Simulation summary

AuBrO2Sr2 (R-3m)
functional: DFT (PBEsol)
mean atomic volume: 23 Å3/atom